Simulation summary

- diamond (carbon), point defect Ag_C, charge -2, spin 1/2, about Cs symmetry, nucleus: C with 3 C at 1.47 to 1.49 Å and 1 Ag at 1.90 Å, 3.05 Å from the atom with the most spin, mean of 2 alike: PBEsol on HSE06 geometries A_iso(¹³C) 4.15 MHz, dipolar part of the ¹³C hyperfine interaction, (A∥ − A_iso)/2 10.5 MHz, spin density integrated over the atom's Voronoi cell 0.083 electrons
- O-adsorbed Ta(110) (θ = 9.8 O/nm², initially adsorbate-free surface), removal of one surface atom as TaO2(g), 0.92 nm² surface cell: rev-vdW-DF2//r²SCAN+rVV10 (remark: not checked against measurements; an upper bound) lowest removal energy found among the sites, with any ligands supplied by the surface 7.82 eV
- zircon-type hafnium orthosilicate, La_Hf–Ti_Hf, charge +1, spin 1, about C1 symmetry, nucleus: Si with 4 O at 1.60 to 1.64 Å, 1.64 Å from the atom with the most spin: r²SCAN on HSE06 geometries (remark: the isotropic part lacks core polarization) isotropic part of the ²⁹Si hyperfine tensor 13.0 MHz, b(²⁹Si) (A∥ = a + 2b) -0.45 MHz
- aniline adsorbed on bare tetragonal W2N(001), of the β-Mo2N type, associative (non-dissociative) adsorption at 0.68 nm⁻²: r²SCAN+rVV10 (remark: the surface is metastable, as it has a lower form) net Bader charge of the adsorbate -0.98 e, Φ(with adsorbate) − Φ(without adsorbate) -0.31 eV
- amorphous GeS2 with one added Li atom, defect charge +1, energetically preferred site of each cell, arithmetic mean over cells: r²SCAN (remark: a learned potential made the glass; the guest binds to a flaw of the glass in some cells) Bader effective charge of Li, positive for electron loss 0.91 e, spin moment of the whole cell (N↑ − N↓) 0.0 μB
- reaction of the F⁻ anion with the silicon nitride model compound SiF3-NHSiH3 to break the Si–N bond under aqueous conditions, with 2 extra explicit water molecules and 1 M etchant, via an associative route: DLPNO-CCSD(T)/CBS//B3LYP-D4 plus ωB97M-V/SMD solvation (remark: this method missed its lab check; in ωB97M-V/SMD it lies below a neighboring minimum, so is no barrier from that side) ΔG‡(TS2) with respect to the separated reactants for Si–O bond formation at 25 °C -5.6 kJ/mol
- the gas-phase silylation Pt(acac)2 + SiH2Cl2 → Pt(SiHCl2)(acac) + Hacac, Hacac: acetylacetone (enol), acac: acetylacetonate: PBE0-D3(BJ)//ωB97X-D3(BJ) (remark: not checked against measurements) enthalpy change at 298 K from the separated reactants to the singlet activated complex of step 2 of 2 25.9 kJ/mol
- β-Si3N4(0001) with 6.0 NH2 and 6.0 NH per nm², band of the wag of NH2 bonded to Hf and Si (the 4th highest in wavenumber of 4 such; one mode per cell) at the reacting site after the step N-H* + HfBr4 → N-HfBr3* + HBr, 1.5 nm² cell: rev-vdW-DF2 (remark: such values missed their lab check in r2SCAN+rVV10; the product may have lower forms; less sure, as it couples to atoms that were held) harmonic wavenumber 746 cm⁻¹
- SnO2 (amorphous), reaction Sn-O + H2O → Sn-OH + H-O of one molecule with one Sn-O bond, one bond chosen for product stability, 1.97 Å long, coordination 5 O at the attacked Sn and 2 Sn at the leaving O, angle at that O 142°: transition-state theory on r²SCAN+rVV10 (remark: not checked against measurements; a learned potential made the glass; other bonds change too; may be several orders of magnitude too high; the search is unsure in glasses with a metal; the attacked bond doesn't fully break; no tunnelling or back reaction) log10 of the rate constant in s⁻¹ from the pre-reaction complex at 25 °C 7.1, log10 per-bond rate (s⁻¹, equilibrated with 1 bar of gas, 25 °C) 7.1
- an O vacancy with added NH near the interface of amorphous Al2O3 on amorphous In3GaZn2O8, 0.4 Å into the amorphous In3GaZn2O8 from interface 1: r²SCAN (remark: one site in one model; a lower structure may be missing; its depth differs with its charge; not checked against measurements) NH-radical binding energy (bound if >0), q = +2 before and after binding 1.86 eV
- an N dangling bond (backed by three Ga) with Se in place of the N near the interface of SiO2 on the polar faces of Al0.25Ga0.75N, 1.1 Å into the Al0.25Ga0.75N from interface 2, the N face, (000-1), of Al0.25Ga0.75N against SiO2: HISS (remark: one site in one model; not checked against measurements) passivation reaction energy (negative if exothermic) exchanging atoms with trigonal Se and N2 molecules (Fermi level at mid-gap of Al0.25Ga0.75N) 0.13 eV
- amorphous indium gallium zinc oxide with an atomic ratio of In:Ga:Zn = 1:2:1, Ga atom (bonded to 5 O; 3.25 Å from the defect) at interstitial H (charge -1; as H on metal; nearest metals Ga at 1.6 Å, Zn at 2.2 Å, Zn at 2.6 Å, Ga at 3.1 Å and Ga at 3.2 Å): r²SCAN (remark: such values missed their lab check; a learned potential made the glass; usually not the lowest form at this charge; includes a lasting rearrangement of the glass) nuclear quadrupole coupling constant C_Q of ⁷¹Ga 12.4 MHz, ηQ 0.33
- diffusion of the pair of substitutional Mn and a vacancy on Ru sites in bulk CsCl-type RuAl: r²SCAN (remark: not checked against measurements) migration energy 2.31 eV
- GeSe (amorphous), reaction Ge-Ge + HF → Ge-F + H-Ge of one molecule with one Ge-Ge bond, at one representative 2.5 Å bond, attacked Ge coordinated to 2 Se and 2 Ge, leaving Ge coordinated to 2 Se and 2 Ge at 92°, 99° and 144° to that bond: rev-vdW-DF2 on r²SCAN+rVV10 geometries (remark: not checked against measurements; a learned potential made the glass) energy of the unreacted molecule adjacent to the bond vs. the isolated molecule and guest-free glass -0.45 eV
- the reaction CoO(EtCp)* → Co(EtCp)* + O* on Co(0001): harmonic transition-state theory on RPBE//rev-vdW-DF2 log10(kf/s⁻¹) at 200 °C 7.9, log10(kf/s⁻¹) at 300 °C 8.8, log10(kf/s⁻¹) at 400 °C 9.5, log10 of the site-normalized backward rate constant in s⁻¹ at unit coverages, 300 °C 8.5
- orthorhombic HfO2 (hafnium dioxide) (Pca2_1, orthorhombic), N_O–Ta_Hf, most stable configuration of each charge state: HSE (remark: the supercell may bias an open shell's anisotropy; not checked against measurements) formation enthalpy change ΔHf of the defect (q = -1, EF = E_VBM) at -1.5% hydrostatic volumetric strain 32 meV, formation enthalpy change ΔHf of the defect (q = -1, EF = E_VBM) at +1.5% hydrostatic volumetric strain -30 meV, change in defect formation energy at -2% biaxial strain in the (001) plane for charge state -1, with the Fermi level at the VBM -19 meV, change in defect formation energy at +2% biaxial strain in the (001) plane for charge state -1, with the Fermi level at the VBM -51 meV, formation energy change ΔE_form at the VBM for defect charge -1 (uniaxial stress ∥ [100], -1% strain) -30 meV, formation energy change ΔE_form at the VBM for defect charge -1 (uniaxial stress ∥ [100], +1% strain) 26 meV
- MoOCl3 on the (110) surface of molybdenum precovered with 3.6 C2H5 species per nm², surface cell area 1.12 nm²: optB88-vdW//rev-vdW-DF2 (remark: the same calculation in rev-vdW-DF2 missed its lab check on clean surfaces; it may split as it lands) adsorbate binding energy (negative = attractive) -4.53 eV
- reaction RhO(Cp)* → RhO* + (Cp)* on Rh(100): r²SCAN+rVV10//rev-vdW-DF2 (remark: the same calculation in rev-vdW-DF2 missed its lab check; a bond is so stretched that an adsorbate may be little more than its pieces) activation energy from the adsorbed reactant 0.59 eV
- V adatom on bare TiN(100): RPBE (remark: the same calculation in r2SCAN+rVV10 missed its lab check on barriers; the program warned about an electronic state) surface migration energy by the hopping mechanism, easiest direction 0.398 eV
- SiH3Cl* → SiH3* + Cl* on Si-terminated tetragonal WSi2(112) with 8.0 Cl/nm² preadsorbed, surface cell area 1.24 nm²: RPBE//rev-vdW-DF2 (remark: the surface itself rearranges; the layer has a lower arrangement that the search missed; may include a further rebuilding of the surface; the reactant is unbound in this method, so this means little) activation energy from the adsorbed reactant 2.94 eV
- Si(100)-(2×1) with one NH2 and one H coadsorbed on each dimer in a non-alternating arrangement along the row, Cl atom (bonded to 3 F, and to N of the surface) of intact adsorbed ClF3, surface coverage 0.85 nm⁻²: PBEsol ΔSCF on r²SCAN+rVV10 geometries (remark: at best metastable, as a reacted form is lower; less sure, as electrons probably drifted into a level that the hole pulls down) Cl 2p3/2 binding energy (referenced to the vacuum level of the adsorbate-free surface, calibrated to one measured line) 206.70 eV
- α-Al2O3 (R-3c), interstitial Co, charge +2, spin 3/2, about Ci symmetry, nucleus: O with 4 Al at 1.90 to 2.08 Å and 1 Co at 1.99 Å, 1.99 Å from the atom with the most spin, mean of 4 alike: PBEsol on HSE06 geometries ¹⁷O isotropic hyperfine coupling constant -14.7 MHz, axial component of the ¹⁷O hyperfine tensor, (A∥ − A_iso)/2 -4.44 MHz, ¹⁷O quadrupolar coupling constant CQ 1.78 MHz, spin density integrated over the atom's Voronoi cell 0.086 electrons
- second intermediate in the aqueous cleavage of the Ge-Ge bond of Ge(GeH3)(OH)F-GeH3 (a cluster model of germanium) by HF2⁻, 3 further explicit waters, etchant at 1 mol/L, associative path; at this point: with the bond broken and a new group on the center: B3LYP-D4/C-PCM d(Ge–Ge) for the bond to the leaving group 4.142 angstrom
- sinoite (disilicon dinitride oxide), point defect B_Si, spin magnetic moments of 2 and 1 μB in charge states +1 and 0, respectively: HSE (remark: from an extrapolated curve; such values missed their lab check) E_rel (q = +1, from the q = 0 geometry) 0.81 eV, Huang-Rhys parameter for charge state +1, from the relaxed geometry of charge state 0 11